Simulation summary

We ran r2SCAN+rVV10 on the reaction SiH4(g) → SiH3* + H* (dissociative adsorption; SiH3 goes to the As atom and H to the Ga atom) at two bonded surface atoms (bare Ga and bare As) on clean GaAs(110) surface (surface cell area 1.35 nm²) and found that its net charge of the reacting As atom from Bader analysis of the transition state is -0.82 e, its net charge of the reacting Ga atom from Bader analysis of the transition state is 0.79 e, its net charge of the reacting Si atom from Bader analysis of the transition state is 2.56 e and its net charge of the reacting H atom from Bader analysis of the transition state is -0.56 e.